- Ru2NiCu5 (P3m1): vdW-DF3-opt2 DOS near EF (about ±0.2 eV) 0.836 states/eV per atom
- TaCr8 (I4/mmm), [100], [001] shear strain component = +1.12%: PBEsol DOS near EF (about ±0.2 eV) 0.620 states/eV per atom, strain energy per atom 0.418 meV atom⁻¹, shearing stress (τ) 1.018 GPa
- Mg2ScZn (I4/mmm): r2SCAN DOS near EF (about ±0.2 eV) 0.420 states/eV per atom
- TaSiC2 (Pmm2): r2SCAN+rVV10 DOS near EF (about ±0.2 eV) 0.297 states/eV per atom
- PdO2F (C2221), under biaxial strain of +3% in the (010) plane, other dimensions fixed: LDA DOS near EF (about ±0.2 eV) 0.533 states/eV per atom
- PtB (R-3m): r2SCAN+rVV10 DOS near EF (about ±0.2 eV) 0.170 states/eV per atom, mean Fermi velocity ⟨vF⟩ 4.148 10⁵ m/s
- Ni5PbAs (P4/mmm): r2SCAN DOS near EF (about ±0.2 eV) 0.635 states/eV per atom
- PdNi3Au3In3 (P3m1): vdW-DF-C09 (remark: doubtful: the average over energy may be far from the value at the Fermi level itself, and can even change the other way) DOS near EF (about ±0.2 eV) 0.535 states/eV per atom
- Ir5GaAl4 (P4/mmm): WC DOS near EF (about ±0.2 eV) 0.358 states/eV per atom
- NiMo7 (P4/mmm): MS0 DOS near EF (about ±0.2 eV) 0.706 states/eV per atom
- Co2PtNi (P4/mmm), -0.8% biaxial strain in the (001) plane: OFR2 DOS near EF (about ±0.2 eV) 0.842 states/eV per atom, mean Fermi velocity ⟨vF⟩ 3.745 10⁵ m/s, spin polarization near the Fermi level -58.73 %, maximum local spin moment 1.821 Bohr magnetons
- RuIr (Pmma): LDA DOS near EF (about ±0.2 eV) 0.930 states/eV per atom, mean Fermi velocity ⟨vF⟩ 4.901 10⁵ m/s
- MnCu5P (P4/mmm): LDA DOS near EF (about ±0.2 eV) 0.543 states/eV per atom, spin polarization near the Fermi level -30.90 %, maximum local spin moment 3.439 Bohr magnetons
- CoPd (R-3m): r2SCAN DOS near EF (about ±0.2 eV) 0.993 states/eV per atom, mean Fermi velocity ⟨vF⟩ 3.906 10⁵ m/s, spin polarization near the Fermi level -74.35 %, maximum local spin moment 2.115 Bohr magnetons [measured: CoPd (phase not stated): ordered moment 2 μB (for Co, neutron diffraction)]
- WVS4 (Cm), on the lattice of WMoS4: TASK DOS near EF (about ±0.2 eV) 0.401 states/eV per atom
- Mo2P (I4/mcm), using the Mo2B cell parameters: rev-vdW-DF2 DOS near EF (about ±0.2 eV) 0.606 states/eV per atom
- Fe8Ag (I4/mmm): r2SCAN DOS near EF (about ±0.2 eV) 0.565 states/eV per atom, spin polarization near the Fermi level -59.46 %, maximum local spin moment 2.924 Bohr magnetons
- Y5C (R-3m), under uniaxial strain of +2.4% in the [1-100] direction, other dimensions fixed: PBEsol DOS near EF (about ±0.2 eV) 1.122 states/eV per atom, strain energy per atom 4.514 meV atom⁻¹, σ_uniaxial (tensile > 0) 2.405 GPa
- ScIr2Cd (Fm-3m): LDA DOS near EF (about ±0.2 eV) 0.534 states/eV per atom, mean Fermi velocity ⟨vF⟩ 5.881 10⁵ m/s
- Ir2Ni2GeSi (P4mm): PBEsol+SOC DOS near EF (about ±0.2 eV) 0.832 states/eV per atom
- TaRh (P21/m): SCAN DOS near EF (about ±0.2 eV) 0.598 states/eV per atom, mean Fermi velocity ⟨vF⟩ 5.019 10⁵ m/s
- Zr3Au2In (P4/mmm): r2SCAN DOS near EF (about ±0.2 eV) 0.849 states/eV per atom
- SnCd2STe2 (P-3m1), using the SnGe2STe2 cell parameters: rSCAN DOS near EF (about ±0.2 eV) 0.147 states/eV per atom
- Cd4SSe2Te (P4/mmm), pressure: 4.5 GPa: LAK DOS near EF (about ±0.2 eV) 0.068 states/eV per atom